Computed values

- Rb2TlF3 (C2/m): r2SCAN with spin–orbit coupling valence spin splitting 0.00 meV, valence spin splitting coefficient α 0.00 eV Å, conduction spin splitting 0.00 meV, conduction spin splitting coefficient α 0.00 eV Å
- monoclinic Sr2MnSnCl8 (P2/m): HSE06 sizes of the largest moments within atomic spheres (Mn) 4.53 μB